Computed values

Task: estimate the DFT-PBEsol result for cobalt as a solute on the (111) face of iridium (space group Fm-3m, no. 225) (unreconstructed, with the B step (close-packed, with a triangular microfacet), on the vicinal (332) surface with terraces 12.5 Å wide, one Co per 8.1 Å of step, with Co in place of a step-edge Ir atom).
Answer: μ(Co) 1.7 μB

Q: What does DFT-PBEsol give for cobalt as a solute on the (0001) face of ruthenium metal (space group P6₃/mmc, no. 194) (unreconstructed, with the B step (close-packed, with a triangular microfacet), on the vicinal (01-19) surface with terraces 10.5 Å wide on average, between A and B steps in turn, one Co per 8.1 Å of step, with Co in place of a step-edge Ru atom)?
A: The μ(Co) is 1.3 μB.